## Cd₃CoO₄ (space group Pm)
MACE-MPA-0 (machine-learned potential) results
bulk modulus B0: 99 GPa

## ZnCdTe₂ (space group P3m1)
PET-OMAD-S (machine-learned potential) results
bulk modulus B0: 43 GPa

## cubic BTO (space group Pm-3m)
PBE results
bulk modulus B0: 161 GPa
measured: bulk modulus 200 GPa (cubic perovskite)

## W (tungsten) (space group Im-3m)
revPBE results
bulk modulus B0: 298 GPa
measured: bulk modulus 311 GPa (bcc)

## GaInCu₂O₄ (space group P-3m1)
SevenNet-l3i5 (machine-learned potential) results
bulk modulus B0: 140 GPa

## In₂AsSb (space group P-4m2)
vdW-DF-cx results
bulk modulus B0: 47 GPa

## L12 TaIr3 (space group Pm-3m)
r2SCAN results
bulk modulus B0: 352 GPa

## Cs2LiGaI6 (space group P4/mmm)
PET-MAD-S 1.6 (machine-learned potential) results
bulk modulus B0: 14 GPa

## HgZn2S2Se (space group P3m1)
PET-OMat-S (machine-learned potential) results
bulk modulus B0: 57 GPa

## SnPbPCl (space group R3m)
PBEsol results
bulk modulus B0: 43 GPa

## In2B2SbP3 (space group Fmm2)
PET-OMat-S (machine-learned potential) results
bulk modulus B0: 72 GPa

## MnHg₅Se₂Te₄ (space group Cm)
MACE-MPA-0 (machine-learned potential) results
bulk modulus B0: 37 GPa

## PbCa₃S (space group Pm-3m), under 1 GPa pressure
PBEsol results
remark: doubtful: differences from other cells or methods may come from unequal k-meshes, smearings or other settings
bulk modulus B0: 44 GPa

## ZnO (zinc oxide) (space group F-43m)
Tersoff (force field) results
bulk modulus B0: 146 GPa
measured: ZnO (hexagonal, P63mc): bulk modulus 143 GPa (polycrystal, 293 K)

## MnFe2 (space group Cmme)
MEAM (force field) results
bulk modulus B0: 161 GPa

## Al₂GaInSb₄ (space group Pm)
PET-OMAD-S (machine-learned potential) results
bulk modulus B0: 49 GPa

## Zr₂CaBaO₆ (space group Fm-3m)
PBEsol+U results
bulk modulus B0: 165 GPa

## Si5Ge7 (space group P3)
GFN1-xTB (tight binding) results
bulk modulus B0: 75 GPa

## Zn₃SeTe₂ (space group P-3m1)
PET-OMAD-S (machine-learned potential) results
bulk modulus B0: 65 GPa

## HgCdS₂ (space group P-4m2)
PBE results
bulk modulus B0: 52 GPa

## Ru₂NbTa (space group P4mm)
PET-OMat-S (machine-learned potential) results
bulk modulus B0: 219 GPa

## WGe₂SiO₈ (space group Cmm2)
PET-MAD-S 1.6 (machine-learned potential) results
bulk modulus B0: 231 GPa

## NaC (space group I41/acd)
PBEsol results
bulk modulus B0: 31 GPa

## hcp aluminum
PBE results
bulk modulus B0: 75 GPa
measured: Al (Fm-3m): bulk modulus 72 GPa (298 K)